DFT results

1. HF adsorbed on chlorinated rutile TiO2(110), with 2.6 terminal Cl and 2.6 bridging Cl per nm², coverage 0.87 per nm², intact: r²SCAN+rVV10 closest bonding distance of adsorbate F to surface Ti 2.09 Å, d_min(H···Cl) for F-H···Cl hydrogen bonds donated by the adsorbate 1.74 Å, largest adsorption-induced change in F-H bond length 0.097 Å
2. CF3/C54-TiSi2(001), clean surface, coverage 0.64 per nm², intact: optB88-vdW (remark: the thin slab distorts; the surface is metastable, as it has a lower form) closest bonding distance of adsorbate F to surface Ti 2.26 Å
3. XeF2 on NH-terminated TiN(111), with 1 ML NH in the next-layer N sites, coverage 1.08 per nm², reacted: split into Xe (unbound) and 2 × F (on Ti), 2 Xe-F bonds opened: vdW-DF2 (remark: an idealized termination) closest bonding distance of adsorbate F to surface Ti 1.88 Å
4. XeF2 adsorbed on bare Ti(0001), coverage 0.84 per nm², reacted: split into Xe (unbound) and 2 × F (on Ti), 2 Xe-F bonds opened: vdW-DF2 closest bonding distance of adsorbate F to surface Ti 2.12 Å
5. SiHF3 on Si/Ti-terminated Ti5Si3(0001): rev-vdW-DF2 (remark: the program warned about an electronic state) shortest interfacial F–Ti bond, adsorbate F to surface Ti 2.08 Å, shortest interfacial Si–Ti bond, adsorbate Si to surface Ti 2.50 Å, shortest interfacial H–Ti bond, adsorbate H to surface Ti 1.83 Å, longest intra-adsorbate F-Si bond length 1.76 Å, length of the Si–H bond in the adsorbed state 1.67 Å